LDA run on ordered Ge0.5Si2.5N4 [I-4], C substitutional on N (next to 1 Ge and 2 Si), 1 out of 16 finished: total magnetization of the cell = 1 μ_B, largest on-site spin moment = 0.685 μ_B
r2SCAN run on Li2PNO2 [Cmc21], Si substitutional on P, 1 out of 6 finished: total magnetization of the cell = 1 μ_B, largest on-site spin moment = 0.438 μ_B
PBE run on SiO2 [P1], Al substitutional on Si (site 1 of 4), 1 out of 8 finished: total magnetization of the cell = 1 μ_B, largest on-site spin moment = 0.289 μ_B
PBE run on ordered AlAs0.5P0.5 [P3m1], neutral P vacancy, supercell of 36 atoms (remark: doubtful) finished: total magnetization of the cell = 0.250 μ_B, largest on-site spin moment = 0.016 μ_B
PBEsol run on Sc2YAl2N5 [R-3m], C substituting for N (next to 3 Al and 3 Sc), 20% C (remark: doubtful) finished: total magnetization of the cell = 0.272 μ_B, largest on-site spin moment = 0.107 μ_B
PBE run on HfZr2GeO8 [Pm], Sc substituting for Zr (site 1 of 2), 1 in 4 finished: total magnetization of the cell = 1 μ_B, largest on-site spin moment = 0.277 μ_B
PBE run on Al2Ga2AsPSb2 [Pm], neutral Al-on-Sb antisite (site 2 of 2), 32-atom cell (remark: doubtful) finished: total magnetization of the cell = 0.274 μ_B, largest on-site spin moment = 0.018 μ_B
PBEsol run on ordered SrZr0.5Ti0.5O3 [I4/m], Bi substitutional on Zr, 1 out of 4 (remark: doubtful) finished: total magnetization of the cell = 0.108 μ_B, largest on-site spin moment = 0.013 μ_B
PBEsol run on ZnGa2O4 [I41/amd], Mn substitutional on Zn, 1 out of 4 finished: total magnetization of the cell = 5.001 μ_B, largest on-site spin moment = 4.357 μ_B
HSE06 run on ordered Ga0.5Al0.5As [P3m1], Si substitutional on As (site 1 of 6), 1 out of 18 (remark: doubtful) finished: total magnetization of the cell = 0.000 μ_B, largest on-site spin moment = 0.000 μ_B
PBE+D2 run on ordered Mg0.25Cd0.25Zn0.5O [P3m1], neutral Mg vacancy, supercell of 32 atoms (remark: doubtful: the moment doesn't fit the electron count, so bands are partly filled on this k-mesh) finished: total magnetization of the cell = 1.75 μ_B, largest on-site spin moment = 0.305 μ_B
PBEsol run on ordered Cd0.5Zn0.5SnO3 [R3], neutral Cd vacancy, supercell of 40 atoms finished: total magnetization of the cell = 2 μ_B, largest on-site spin moment = 0.154 μ_B
MS2 run on GaAl2BN4 [Aem2], neutral N self-interstitial, supercell of 32 atoms finished: total magnetization of the cell = 1 μ_B, largest on-site spin moment = 0.497 μ_B
PBE run on H4NF [P63mc], neutral F vacancy, supercell of 36 atoms finished: total magnetization of the cell = 0.958 μ_B, largest on-site spin moment = 0.037 μ_B
PBE run on Li6NiCl8 [Fm-3m], Zn substituting for Li, 16.7% Zn finished: total magnetization of the cell = 1 μ_B, largest on-site spin moment = 0.867 μ_B
SCAN run on pyrite-type CdS2, Sb substitutional on S, 1 out of 16 (remark: doubtful) finished: total magnetization of the cell = 0.407 μ_B, largest on-site spin moment = 0.085 μ_B
PBEsol run on CaCl2 [Fm-3m], neutral Cl vacancy, 24-atom cell finished: total magnetization of the cell = 1 μ_B, largest on-site spin moment = 0.042 μ_B
PBE run on ordered InGa0.5Al0.5O3 [P-6m2], Cd substitutional on In, 1 out of 6 finished: total magnetization of the cell = 1 μ_B, largest on-site spin moment = 0.113 μ_B
PBE run on orthorhombic MgSiN2, C substitutional on N (site 1 of 2), 1 out of 16 finished: total magnetization of the cell = 1 μ_B, largest on-site spin moment = 0.195 μ_B
PBE+D3(BJ) run on SnSSe [Cm], Bi substituting for Sn (next to 3 S and 3 Se), 12.5% Bi (remark: doubtful: the moment doesn't fit the electron count, so bands are partly filled on this k-mesh) finished: total magnetization of the cell = 0.552 μ_B, largest on-site spin moment = 0.058 μ_B
HSEsol run on ordered W0.5Mo0.5Te2 [P-6m2], In substitutional on Mo, 1 out of 4 (remark: doubtful) finished: total magnetization of the cell = 0.500 μ_B, largest on-site spin moment = 0.060 μ_B
HSEsol run on phenacite-type Ge3N4, Al substitutional on Ge, 16.7% Al-doped (remark: doubtful) finished: total magnetization of the cell = 0.998 μ_B, largest on-site spin moment = 0.260 μ_B
r2SCAN run on YAlO3 [Imma], neutral Y vacancy, supercell of 40 atoms finished: total magnetization of the cell = 3 μ_B, largest on-site spin moment = 0.633 μ_B
PBE run on half-Heusler TaRuSb, Mn substitutional on Ru, 1 out of 8 (remark: doubtful: the moment doesn't fit the electron count, so bands are partly filled on this k-mesh) finished: total magnetization of the cell = 0.646 μ_B, largest on-site spin moment = 0.528 μ_B
revPBE run on mawbyite (H2PbFe2As2O10), Pt substitutional on Fe, 25% Pt-doped (remark: not the ground state) finished: total magnetization of the cell = 14 μ_B, largest on-site spin moment = 3.973 μ_B
PBEsol run on NaMnSb [P4/nmm], Ni substituting for Mn, 1 in 8 (remark: doubtful: the moment doesn't fit the electron count, so bands are partly filled on this k-mesh) finished: total magnetization of the cell = 3.238 μ_B, largest on-site spin moment = 3.529 μ_B
LDA run on ordered W0.75Mo0.25Se2 [Pmm2], Cl substitutional on Se (site 2 of 4), 1 out of 16 (remark: doubtful: the cell's symmetry or starting geometry may have kept it from a lower structure) finished: total magnetization of the cell = 0.000 μ_B, largest on-site spin moment = 0.000 μ_B
PBEsol run on ordered Hf0.5Zr0.25Ti0.25O2 [P-42m], La substitutional on Zr, 1 out of 4 finished: total magnetization of the cell = 1 μ_B, largest on-site spin moment = 0.058 μ_B
r2SCAN run on ordered Mg0.4Cd0.2Zn0.4O [Cm], neutral Mg vacancy (site 2 of 2), supercell of 30 atoms finished: total magnetization of the cell = 2 μ_B, largest on-site spin moment = 0.321 μ_B
r2SCAN run on K2PdCl4 [P4/mmm], Sr substitutional on K, 1 out of 8 finished: total magnetization of the cell = 1 μ_B, largest on-site spin moment = 0.166 μ_B
MS2 run on ordered ScTa0.5Nb0.5O4 [P2], Hf substitutional on Sc (site 1 of 2), 1 out of 4 finished: total magnetization of the cell = 1 μ_B, largest on-site spin moment = 0.344 μ_B
PBE run on ordered AlAs0.75Sb0.25 [P3m1], neutral Al vacancy (site 1 of 4), supercell of 32 atoms (remark: doubtful) finished: total magnetization of the cell = 0.987 μ_B